When BaAlSnH [P3m1, trigonal] is calculated with HSE03, the calculated band gap is 1.0 eV.
When a 2D sheet of ZrSeHI (bilayer, parallel stacking, Se over H) is calculated with DFT (r2SCAN) (remark: doubtful), the electron affinity is 2.6 eV.
When ordered Mg₀.₅Cd₀.₅At₂ [I4̄, tetragonal] (periodic 3/3 multilayer) is calculated with DFT (PBEsol), the volume is 43 Å³ per atom.
We ran TM on LaRh₂Si₂N [I4/mmm, tetragonal] and found that its density of states within about 0.4 eV of the Fermi level is 0.396 states/eV per atom.
When TaAlSi [P21/m] (4 + 4 superlattice) is calculated with DFT (PBEsol), the volume is 15 Å³ per atom.
We ran r2SCAN+D3(BJ) on Bi₂Se₂ICl [P3m1, trigonal] (periodic 1/1 multilayer) and found that its density is 6.344 g/cm³, its mean distance to the nearest neighbour is 2.926 Å, its lattice constant a is 4.163 Å, its lattice constant c is 12.88 Å, its mean distance from I to its 3 nearest neighbours is 3.243 Å and its mean distance from Cl to its 3 nearest neighbours is 2.933 Å.
We ran DFT (r2SCAN) on BaSrAu2P2 [I-4m2] (1 + 1 superlattice) and found that its calculated band gap is 0.0 eV.
We ran PET-OMAD-S (machine-learned potential) on ZrIr2Sn [Cmcm] and found that its bulk modulus is 175 GPa.